{"compound": "Ti2Sn", "space_group": "#139", "system": "(001) facet, t_film = 13.5 Å", "method": "hybrid DFT (HSE06)", "remark": "doubtful: it includes the strain energy of another functional's geometry", "specific surface energy [J m-2]": 2.74}
{"compound": "Pb3CdSeTe3", "space_group": "#8", "system": "(010) facet, t_film = 11.0 Å", "method": "HISS", "remark": "doubtful: it includes the strain energy of another functional's geometry", "specific surface energy [J m-2]": 0.34}
{"compound": "ordered AlAs0.25Sb0.75", "space_group": "#156", "system": "(11-20) facet, t_film = 10.6 Å", "method": "DFT (r2SCAN)", "specific surface energy [J m-2]": 0.56}
{"compound": "V8Au", "space_group": "#139", "system": "(110) facet, t_film = 12.5 Å", "method": "vdW-DF3-opt1", "remark": "doubtful: it includes the strain energy of another functional's geometry", "specific surface energy [J m-2]": 3.30}
{"compound": "NaHClBr", "space_group": "#8", "system": "(010) facet, t_film = 6.6 Å", "method": "PBEsol+D3(BJ)", "remark": "doubtful: it includes the strain energy of another functional's geometry", "specific surface energy [J m-2]": 0.28}
{"compound": "Ta2MoCrN4", "space_group": "#187", "system": "(11-20) facet, t_film = 7.1 Å", "method": "r2SCAN+rVV10", "specific surface energy [J m-2]": 2.94}
{"compound": "Rh2CuAl8", "space_group": "#12", "system": "(010) facet, t_film = 20.4 Å", "method": "DFT (LDA)", "remark": "doubtful: it includes the strain energy of another functional's geometry", "specific surface energy [J m-2]": 1.32}
{"compound": "Ti2In2N", "space_group": "#166", "system": "(10-11) facet, t_film = 5.4 Å", "method": "DFT (r2SCAN)", "specific surface energy [J m-2]": 1.64}
{"compound": "Nb5Ru6Pd", "space_group": "#71", "system": "(001) facet, t_film = 12.7 Å", "method": "HSEsol", "remark": "doubtful: it includes the strain energy of another functional's geometry", "specific surface energy [J m-2]": 3.03}
{"compound": "Ru2CoNiGe4", "space_group": "#8", "system": "(010) facet, t_film = 5.6 Å", "method": "vdW-DF-cx", "remark": "doubtful: it includes the strain energy of another functional's geometry", "specific surface energy [J m-2]": 1.86}
{"compound": "Y3Cu", "space_group": "#123", "system": "(110) facet, t_film = 4.9 Å", "method": "DFT (LDA)", "remark": "doubtful: it includes the strain energy of another functional's geometry", "specific surface energy [J m-2]": 1.18}
{"compound": "SrPdMnGe2", "space_group": "#119", "system": "(100) facet, t_film = 4.3 Å", "method": "PET-OMat-S (machine-learned potential)", "specific surface energy [J m-2]": 0.94}
{"compound": "Ni3CuAl2", "space_group": "Cmmm", "system": "(100) surface, 6.9 Å film", "method": "DFT (r2SCAN)", "specific surface energy [J m-2]": 2.28}
{"compound": "ordered Cs0.5Li0.5I", "space_group": "#129", "system": "(001) facet, t_film = 10.5 Å", "method": "MACE-MPA-0 (machine-learned potential)", "specific surface energy [J m-2]": 0.09}
{"compound": "CoAu3Cu2Sn6", "space_group": "#12", "system": "(100) facet, t_film = 19.4 Å", "method": "DFT (r2SCAN)", "specific surface energy [J m-2]": 0.90}
{"compound": "SrYAgSe3", "space_group": "#11", "system": "(100) facet, t_film = 8.0 Å", "method": "DFT (r2SCAN)", "specific surface energy [J m-2]": 0.76}